Computed values

r2SCAN meta-GGA predicts that an O$_\text{i}^{0}$ center in CaIrCoSi$_{2}$ (space group I$\bar{4}$m2) (25-atom host supercell) has a near-Fermi-level density of states (DOS, window half-width ≈ 0.4 eV) of 0.350 states/eV per atom. HSEsol predicts that a Cu$_\text{Co}$ center in Zr$_{5}$CoSb$_{3}$ (space group P6$_{3}$/mcm) (1 out of 4) has a near-Fermi-level density of states (DOS, window half-width ≈ 0.4 eV) of 0.483 states/eV per atom. r2SCAN meta-GGA predicts that Sr$_{2}$PtNi$_{3}$Ge$_{4}$ (space group P$\bar{4}$m2) has a near-Fermi-level density of states (DOS, window half-width ≈ 0.4 eV) of 0.549 states/eV per atom. r2SCAN-L predicts that a neutral Nb vacancy in NbAu2Zn3 (space group P4/mmm) (24-atom cell) has a near-Fermi-level density of states (DOS, window half-width ≈ 0.4 eV) of 0.465 states/eV per atom. HSE06 hybrid DFT gives a C$_\text{i}^{0}$ center in Y$_{3}$O (space group P6$_{3}$22) (24-atom host supercell) a near-Fermi-level density of states (DOS, window half-width ≈ 0.4 eV) of 0.836 states/eV per atom. DFT-LDA predicts that PdNi4AlP (space group P4/mmm) has a near-Fermi-level density of states (DOS, window half-width ≈ 0.4 eV) of 0.300 states/eV per atom. DFT (PBEsol) gives Sr$_{15}$CaSb$_{4}$As$_{4}$ (space group Imm2) a near-Fermi-level density of states (DOS, window half-width ≈ 0.4 eV) of 0.537 states/eV per atom. r2SCAN meta-GGA gives Ta substituting for Ti in TiMnCu4Ga2 (space group P4/mmm) (1 in 4) a near-Fermi-level density of states (DOS, window half-width ≈ 0.4 eV) of 0.325 states/eV per atom, a near-E$_{F}$ spin polarization of 11.01 %, a M$_{tot}$ per cell of 17.07 Bohr magnetons and a maximum spin magnetic moment on a single atom of 3.964 Bohr magnetons. DFT (PBEsol) gives a Ga$_\text{Pt}$ center in PtPd$_{2}$Ni$_{9}$ (space group P4/mmm) (1 out of 4) a near-Fermi-level density of states (DOS, window half-width ≈ 0.4 eV) of 1.463 states/eV per atom, a near-E$_{F}$ spin polarization of -57.60 %, a M$_{tot}$ per cell of 26.43 Bohr magnetons and a maximum spin magnetic moment on a single atom of 0.725 Bohr magnetons. GAM gives Y3Pd2Ga (space group P4/mmm) a near-Fermi-level density of states (DOS, window half-width ≈ 0.4 eV) of 0.710 states/eV per atom. r2SCAN+SOC gives Se substituting for B in Hf4In2BN (space group P-3m1) (1 in 4) a near-Fermi-level density of states (DOS, window half-width ≈ 0.4 eV) of 0.350 states/eV per atom. DFT (PBEsol) predicts that a P$_\text{Te}$ center (7-fold site) in Sc$_{7}$Si$_{2}$Te$_{2}$ (space group Imm2) (1 out of 6) has a near-Fermi-level density of states (DOS, window half-width ≈ 0.4 eV) of 1.011 states/eV per atom. r2SCAN+D3(BJ) gives a neutral Sr interstitial in Sr3MgAg8 (space group Cm) (36-atom cell) (remark: doubtful: a label or description may not fit the structure that was computed) a near-Fermi-level density of states (DOS, window half-width ≈ 0.4 eV) of 0.467 states/eV per atom. r2SCAN+SOC predicts that a Na$_\text{Ca}$ center in CaCd$_{2}$ (space group P6$_{3}$/mmc) (1 out of 12) has a near-Fermi-level density of states (DOS, window half-width ≈ 0.4 eV) of 0.427 states/eV per atom. r2SCAN meta-GGA predicts that Cr$_{3}$C$_{2}$ (space group Cmcm) has a near-Fermi-level density of states (DOS, window half-width ≈ 0.4 eV) of 0.739 states/eV per atom. vdW-DF2 gives a N$_\text{O}$ center (6-fold site) in BaPbTa$_{2}$O$_{6}$ (space group Cmmm) (1 out of 18) a near-Fermi-level density of states (DOS, window half-width ≈ 0.4 eV) of 0.363 states/eV per atom. SCAN predicts that MnRuBi$_{4}$ (space group P2/m) has a near-Fermi-level density of states (DOS, window half-width ≈ 0.4 eV) of 0.579 states/eV per atom, a near-E$_{F}$ spin polarization of 0.51 % and a maximum spin magnetic moment on a single atom of 3.930 Bohr magnetons. r2SCAN+SOC gives an Al$_\text{Li}$ center in LiNi$_{2}$P$_{2}$ (space group I4/mmm) (1 out of 5) a near-Fermi-level density of states (DOS, window half-width ≈ 0.4 eV) of 0.453 states/eV per atom. r2SCAN meta-GGA gives a Pt$_\text{Ru}$ center (16-fold site) in Cr$_{9}$Ru$_{4}$ (space group R$\bar{3}$m) (1 out of 16) a near-Fermi-level density of states (DOS, window half-width ≈ 0.4 eV) of 0.974 states/eV per atom. r2SCAN meta-GGA gives a V$_\text{Sc}^{0}$ center (next to 12 Cu, 1 Pd and 3 Sc) in Sc$_{3}$PdCu$_{8}$ (space group P3m1) (36-atom host supercell) a near-Fermi-level density of states (DOS, window half-width ≈ 0.4 eV) of 0.574 states/eV per atom. AM05 predicts that Ni2Al3 (space group I4/mmm) has a near-Fermi-level density of states (DOS, window half-width ≈ 0.4 eV) of 0.275 states/eV per atom. SOGGA11 predicts that a V$_\text{O}^{0}$ center (next to 2 Mo and 1 Nb) in NbMoO$_{4}$ (space group I$\bar{4}$m2) (30-atom host supercell) has a near-Fermi-level density of states (DOS, window half-width ≈ 0.4 eV) of 0.301 states/eV per atom. HSE06 hybrid DFT gives Na substituting for Mn in hexagonal Mn3Ge (space group P63/mmc) (1 in 18) a near-Fermi-level density of states (DOS, window half-width ≈ 0.4 eV) of 0.461 states/eV per atom, a near-E$_{F}$ spin polarization of -51.24 %, a M$_{tot}$ per cell of 68.56 Bohr magnetons and a maximum spin magnetic moment on a single atom of 4.189 Bohr magnetons. r2SCAN meta-GGA predicts that Hf2Ge (space group I4/mcm) has a near-Fermi-level density of states (DOS, window half-width ≈ 0.4 eV) of 0.371 states/eV per atom. HSE06 hybrid DFT predicts that a V$_\text{Mg}^{0}$ center in MgPtPdAg (space group Pmmm) (32-atom host supercell) has a near-Fermi-level density of states (DOS, window half-width ≈ 0.4 eV) of 0.307 states/eV per atom. HSE06 hybrid DFT predicts that Hf$_{6}$ZrC$_{3}$N$_{4}$ (space group C2/m) has a near-Fermi-level density of states (DOS, window half-width ≈ 0.4 eV) of 0.166 states/eV per atom. HSE06 hybrid DFT predicts that Co$_{3}$IrAl$_{4}$ (space group Pmmm) has a near-Fermi-level density of states (DOS, window half-width ≈ 0.4 eV) of 0.230 states/eV per atom, a G$_{VRH}$ of 148.0 GPa, an aggregate Young's modulus Y (VRH) of 361.2 GPa, a VRH Poisson's ratio of 0.221, a longitudinal acoustic velocity (polycrystalline average) of 7.001 km/s and an isotropic aggregate V$_{S}$ of 4.191 km/s. r2SCAN+SOC predicts that a Nb$_\text{Pd}$ center in TiPdGe (space group P31m) (1 out of 9) (remark: doubtful: the average over energy may be far from the value at the Fermi level itself, and can even change the other way) has a near-Fermi-level density of states (DOS, window half-width ≈ 0.4 eV) of 0.559 states/eV per atom. r2SCAN meta-GGA gives a V$_\text{Ti}^{0}$ center (site 1 of 3) in Ti$_{5}$ZnAl$_{4}$ (space group P4/mmm) (40-atom host supercell) a near-Fermi-level density of states (DOS, window half-width ≈ 0.4 eV) of 0.813 states/eV per atom. BLYP gives a V$_\text{Ir}^{0}$ center (site 1 of 3) in Ir$_{3}$PtGe$_{4}$ (space group Pm) (32-atom host supercell) a near-Fermi-level density of states (DOS, window half-width ≈ 0.4 eV) of 0.321 states/eV per atom. r2SCAN meta-GGA predicts that a B$_\text{C}$ center in TiTaCN (space group R3m) (1 out of 7) has a near-Fermi-level density of states (DOS, window half-width ≈ 0.4 eV) of 0.315 states/eV per atom. HSE12s predicts that a neutral Pd vacancy in PdCuTe4 (space group P2/m) (24-atom cell) (remark: doubtful: the cells may differ in a second way, such as a distortion that only some of them made, so their differences needn't come from the stated change) has a near-Fermi-level density of states (DOS, window half-width ≈ 0.4 eV) of 0.386 states/eV per atom.